According to DFT (r2SCAN), an Ir$_\text{i}$ center in zinc-blende gallium arsenide (net spin 1 μB at charge +2 and 2 μB at charge +1) (remark: the spin is unsure; this method missed its lab check) has a (2+/+) defect level above the top of the valence band of 0.09 eV and a (2+/+) defect level below the bottom of the conduction band of 0.87 eV.

At the DLPNO-CCSD(T)/CBS//B3LYP-D4 plus ωB97M-V/SMD solvation level, oxidative attack of aqueous HO$_2$⁻ on the Si–H bond of Si(OH)$_3$-H (3 further explicit waters, etchant at 1 mol/L, multistep oxidation) (remark: this method missed its lab check) shows a G$_{rel}$ of the reactant complex (RC) at 25 °C, with the infinitely separated reactants set to zero of -8.7 kJ/mol, a G$_{rel}$ of the 1st TS (forming Si–O bond, 25 °C, zero at separated reactants) of 17.7 kJ/mol, a ΔG of the adduct intermediate with respect to the separate reactants at 25 °C of 2.5 kJ/mol, a second transition-state free energy at 25 °C for oxygen–hydrogen bond formation with hydrogen transfer and cleavage of the Si–H and O–O bonds, referenced to infinitely separated reactants of 40.4 kJ/mol and a free energy of the product complex with respect to the isolated reactants at 25 °C of -461.7 kJ/mol.